Computed values

tetragonal Al6 Ni1 Ru5 in P4/mmm, Pd on the Ru site (PdRu) (site 2 of 3), site fraction 1/20 by mBEEF => density of states within about 0.4 eV of the Fermi level 0.564 states/eV per atom
Ta4WMo5 in P4/mmm, neutral Ta vacancy (site 2 of 2), 40-atom cell by r2SCAN => density of states within about 0.4 eV of the Fermi level 0.647 states/eV per atom
rhombohedral Mo1 W1 in R3, neutral O in an interstitial position ($\mathrm{O_{i}}$), 32-atom supercell by r2SCAN => density of states within about 0.4 eV of the Fermi level 0.537 states/eV per atom
orthorhombic Hf1 Ir2 Y1 in Immm by PBEsol => density of states within about 0.4 eV of the Fermi level 0.629 states/eV per atom
cubic Cu1 Pt7 in Fm$\bar{3}$m, Fe on the Pt site (FePt) (next to 12 Pt), site fraction 1/28 by HSE12 => density of states within about 0.4 eV of the Fermi level 0.472 states/eV per atom, spin polarisation near the Fermi level -16.58 %, largest spin moment on one atom 3.850 μB
tetragonal Al1 Ru2 Ta3 in P4/mmm, neutral missing Ta atom (VTa) (next to 4 Al, 4 Ru and 4 Ta), 24-atom supercell by HSE06 => density of states within about 0.4 eV of the Fermi level 0.468 states/eV per atom
CdSn2S3 in I4/mmm by HSE06 => density of states within about 0.4 eV of the Fermi level 0.039 states/eV per atom
monoclinic Hf4 Mg1 S8 in C2/m, neutral missing Hf atom (VHf) (site 2 of 2), 26-atom supercell by vdW-DF3-opt2 => density of states within about 0.4 eV of the Fermi level 0.029 states/eV per atom
trigonal S5 Te1 Ti3 in P3m1 by r2SCAN => density of states within about 0.4 eV of the Fermi level 0.350 states/eV per atom
tetragonal Bi1 La3 Sn4 in I4/mcm by r2SCAN-L => density of states within about 0.4 eV of the Fermi level 0.566 states/eV per atom
BaSr3Pd in Pm-3m, Ag substituting for Pd, 25% Ag by HISS => density of states within about 0.4 eV of the Fermi level 0.732 states/eV per atom
Hf4CN in I41md by rev-vdW-DF2 => density of states within about 0.4 eV of the Fermi level 0.450 states/eV per atom
monoclinic Ag8 Cu4 La1 in C2/m, Pd on the Ag site (PdAg) (14-fold site), site fraction 1/16 by PBEsol => density of states within about 0.4 eV of the Fermi level 0.345 states/eV per atom
tetragonal Ca1 Cu4 Si3 in P4/mmm, neutral missing Ca atom (VCa), 32-atom supercell by LDA => density of states within about 0.4 eV of the Fermi level 0.393 states/eV per atom
La2PtCu3Al4 in C222, Sn substituting for Al (site 2 of 3), 1 in 12 by HSE06 => density of states within about 0.4 eV of the Fermi level 0.502 states/eV per atom
tetragonal Au1 Ga3 Ni4 in P4/mmm by MS-PBEl => density of states within about 0.4 eV of the Fermi level 0.492 states/eV per atom
hexagonal Ni6 P4 Sc1 in P$\bar{6}$m2, neutral missing P atom (VP) (9-fold site), 33-atom supercell by PBEsol => density of states within about 0.4 eV of the Fermi level 0.553 states/eV per atom
YZrMo4 in F-43m, neutral Y vacancy, 24-atom cell by r2SCAN => density of states within about 0.4 eV of the Fermi level 1.017 states/eV per atom
rhombohedral O3 Pt3 S1 in R$\bar{3}$c by r2SCAN-L (remark: doubtful) => density of states within about 0.4 eV of the Fermi level 0.893 states/eV per atom
tetragonal Pd1 Pt2 Ti2 in P4/mbm, neutral H in an interstitial position ($\mathrm{H_{i}}$), 30-atom supercell by r2SCAN => density of states within about 0.4 eV of the Fermi level 0.635 states/eV per atom
trigonal S3 Se1 V1 W1 in P3m1 by vdW-DF => density of states within about 0.4 eV of the Fermi level 0.248 states/eV per atom, spin polarisation near the Fermi level -35.39 %, largest spin moment on one atom 0.917 μB
cubic Mn4 Ru1 W1 in F$\bar{4}$3m, Hf on the W site (HfW), site fraction 1/4 by MS1 (remark: doubtful: the average over energy may be far from the value at the Fermi level itself, and can even change the other way) => density of states within about 0.4 eV of the Fermi level 1.003 states/eV per atom
cubic Co7 Ge6 Zr4 in Im$\bar{3}$m, Mn on the Zr site (MnZr), doped with 25% manganese by r2SCAN+rVV10 (remark: doubtful: the cells may be in different spin or electronic states, so their differences needn't come from the stated change) => density of states within about 0.4 eV of the Fermi level 0.519 states/eV per atom, net spin moment of the cell 9.174 μB
hexagonal Al1 B4 Mg1 in P6/mmm, Ag on the Mg site (AgMg), site fraction 1/4 by r2SCAN+D3(BJ) => density of states within about 0.4 eV of the Fermi level 0.128 states/eV per atom